Calculated properties

When C₁₆H₂₆O₂S₂ (space group P1̄) is calculated with r²SCAN+rVV10, the conduction-band effective mass is 3.00 m0.
When C₁₈H₁₀Br₂N₂O₄ (space group P2₁/c) is calculated with r²SCAN+rVV10, the conduction-band effective mass is 6.70 m0.
We ran r²SCAN+rVV10 on TlAg₂RhCl₈ (space group P2/m) and found that its conduction-band effective mass is 0.84 m0.
When NaGd₂WO₆ (space group C2/m) is calculated with r²SCAN+U, the conduction-band effective mass is 5.70 m0.
When Rb₂KTiOF₅ (space group I4mm) is calculated with r²SCAN, the conduction-band effective mass is 21.00 m0.
We ran r²SCAN+U on UVO₅ (space group Pbcm) and found that its conduction-band effective mass is 1.10 m0.
We ran r²SCAN on ZnSnO₂ (space group C2/m) and found that its conduction-band effective mass is 0.57 m0.
We ran r²SCAN+U on Fe₃TiSn₂(PO₄)₆ (space group R3) and found that its conduction-band effective mass is 29.00 m0.
When CsRbGeOS₂ (space group C2/m) is calculated with r²SCAN+rVV10, the conduction-band effective mass is 0.44 m0.
We ran r²SCAN+rVV10 on C₂₂H₂₄N₄O₈ (space group P1̄) and found that its conduction-band effective mass is 5.00 m0.
When C3H5ClN2O (space group P21/c) is calculated with r²SCAN+rVV10, the conduction-band effective mass is 2.40 m0.
We ran r²SCAN+rVV10 on Sr₆Te₃Se₂S (space group C2/m) and found that its conduction-band effective mass is 0.38 m0.
When MgZn₂P₂ (space group P3̄m1) is calculated with r²SCAN, the conduction-band effective mass is 0.24 m0.
We ran r²SCAN on AgCoS2 (space group P63/mmc) and found that its conduction-band effective mass is 0.46 m0.
When NaBaNbSe₄ (space group P2₁/m) is calculated with r²SCAN+rVV10, the conduction-band effective mass is 0.99 m0.
We ran r²SCAN+rVV10 on ZrP₂Se₆ (space group P4₂/m) and found that its conduction-band effective mass is 0.86 m0.
When C₇H₃NF₂ (space group P1̄) is calculated with r²SCAN+rVV10, the conduction-band effective mass is 3.20 m0.
We ran r²SCAN+U on Sr₂TaMoO₆ (space group Fm3̄m) and found that its conduction-band effective mass is 0.62 m0.
We ran r²SCAN+rVV10 on NaUI4 (space group C2/m) and found that its conduction-band effective mass is 0.92 m0.
When Rb2TmYSe4 (space group P2/m) is calculated with r²SCAN+rVV10, the conduction-band effective mass is 0.54 m0.
We ran r²SCAN on Cs2Na(NH2)3 (space group P42/m) and found that its conduction-band effective mass is 0.49 m0.
We ran r²SCAN+rVV10 on Rb3YNp2Te6 (space group C2/m) and found that its conduction-band effective mass is 0.58 m0.
When C12H17ClN4O (space group P-1) is calculated with r²SCAN+rVV10, the conduction-band effective mass is 26.00 m0.
We ran r²SCAN+rVV10 on Sn₄Te₃S (space group Pmn2₁) and found that its conduction-band effective mass is 0.25 m0.